Computed values

Ni2GeSi (space group No. 26), -3.6% uniaxial strain along [100] / r2SCAN / total density of states (TDOS) at E_F: 0.299 states/eV per atom
Al2NAs (space group No. 156), on the lattice of Al2NP / LDA / total density of states (TDOS) at E_F: 0.110 states/eV per atom
CuPt-ordered Ga2AsSb (space group R3m) / r2SCAN / total density of states (TDOS) at E_F: 0.006 states/eV per atom
AlVRe2 (space group F-43m) / rSCAN / total density of states (TDOS) at E_F: 0.854 states/eV per atom / ⟨v_F⟩: 4.030 10⁵ m/s